* amorphous In-Zn oxide (In:Zn = 2:1), O atom (bonded to 4 In; 2.54 Å from the defect) at an O vacancy holding one H (charge -1; as H on metal; the missing O was bonded to 3 In; nearest metals In at 1.7 Å, In at 1.9 Å, In at 2.2 Å, In at 3.3 Å and In at 3.7 Å): HSE06 on r²SCAN geometries (remark: such values missed their lab check; a learned potential made the glass; it may ionize in a larger cell; metals trap two of the electrons, and in HSE06 such forms are almost never as stable as charge +1) ¹⁷O quadrupolar coupling constant C_Q 1.77 MHz